WOSe$_3$ (space group P2/c) by r2SCAN+rVV10 → density 6.43 g/cm³, energy above competing phases 132 meV/atom, cohesive energy 4.61 eV/atom
CaNiSi$_2$ (space group Cmcm) by DFT-r2SCAN → density 3.86 g/cm³, energy above competing phases -12 meV/atom, cohesive energy 4.63 eV/atom, states at Fermi level 0.39 per eV per atom
K2Au2ZrTe4 (space group P42/mcm) by r2SCAN+rVV10 → density 6.16 g/cm³, energy above competing phases 27 meV/atom, cohesive energy 3.66 eV/atom
Ni$_{13}$Bi$_3$As$_{12}$ (space group R$\bar{3}$m) by DFT-r2SCAN → density 8.59 g/cm³, energy above competing phases 35 meV/atom, cohesive energy 3.87 eV/atom, states at Fermi level 0.45 per eV per atom
TiGeSb (space group P4/nmm) by DFT-r2SCAN → density 7.13 g/cm³, energy above competing phases -3 meV/atom, cohesive energy 4.15 eV/atom, states at Fermi level 0.41 per eV per atom
LaHBr (space group R$\bar{3}$m) by vdW-DF-cx → density 5.10 g/cm³, energy above competing phases -18 meV/atom, states at Fermi level 0.20 per eV per atom
Nd$_2$AuSi$_3$ (space group Imm2) by DFT-r2SCAN → density 7.43 g/cm³, energy above competing phases -23 meV/atom, states at Fermi level 0.36 per eV per atom
BaPbP (space group P4/nmm) by DFT-r2SCAN → density 6.12 g/cm³, energy above competing phases -1 meV/atom, cohesive energy 3.60 eV/atom, states at Fermi level 0.35 per eV per atom
ZrPtGe (space group F-43m) by DFT-r2SCAN → density 10.15 g/cm³, energy above competing phases -222 meV/atom, cohesive energy 6.21 eV/atom
barium gallate (space group P2$_1$) by DFT-r2SCAN → density 5.12 g/cm³, energy above competing phases 7 meV/atom, cohesive energy 5.17 eV/atom
gadolinium diiodide (space group P2/c) by r2SCAN+rVV10 → density 6.20 g/cm³, energy above competing phases 96 meV/atom, cohesive energy 3.84 eV/atom, states at Fermi level 0.57 per eV per atom
BaThSc2Si2 (space group P4/nmm) by DFT-r2SCAN → density 5.30 g/cm³, cohesive energy 4.79 eV/atom, states at Fermi level 0.501 per eV per atom